compound; system; theory; remark; outward kinetic energy left to the SiF once it has escaped (estimated after a recoil of 7.459 eV) [eV]; outward kinetic energy left to the SiF once it has escaped (estimated after a recoil of 7.869 eV) [eV]; outward kinetic energy left to the SiF once it has escaped (estimated after a recoil of 8.944 eV) [eV]
hydrogen-terminated silicon (111) surface (one H per topmost atom) after replacing 5.2 hydrogen atoms per square nanometer with fluorine; recoil ejection of SiF from the surface, recoil group: whole SiF, direction: outward normal, Si-Si bonds to surface: 3, depth of group's Si below highest atom: 1.62 Å, cell: 1.15 nm², temperature: 0 K; r²SCAN molecular dynamics; not checked against measurements; 0.00; 0.43; 1.61